Q: What does HSE give for the triclinic Hf7ZrO16(0 0 1) surface (P-1) (outermost layer 2 O, subsurface 2 Hf, 2 O, 2 O, 2 Hf, 2 O, 2 O and HfZr, from the bulk band edges)?
A: The ionization potential is 7.61 eV.

Q: What does r²SCAN+rVV10 with HSE06 band edges give for the Te vacancy (VTe) in monoclinic Ba5SnTe6 (C2/m) (crystallographic site 4i, (x, y, z) = (0.26, 0, 0.74)) (remark: further charges may be stable)?
A: The zero phonon line (hole capture at charge +1) is 1.50 eV, the relaxation energy (hole capture at charge +1) is 0.47 eV, the mean phonon energy (hole capture at charge +1) is 11 meV, the lower bound on the Huang Rhys factor (hole capture at charge +1) is 41.5, the classical barrier to nonradiative capture (hole capture at charge +1) is 0.55 eV and the emission peak if radiative (hole capture at charge +1) is 1.02 eV.

Task: estimate the r²SCAN result for a random alloy of Rh0.375In0.625N (P63mc) (remark: The cell didn't keep the structure that is given, since its atoms lie 0.29 Å (rms) from their sites, so its values are those of a distorted form).
Answer: mean lengths of the given structures bonds (In–N) 2.17 Å and mean lengths of the given structures bonds (Rh–N) 2.03 Å

Task: estimate the r²SCAN result for the (001) surface of Hf4CoP (P4/mcc) (ending in CoP over 4 Hf).
Answer: work function 4.08 eV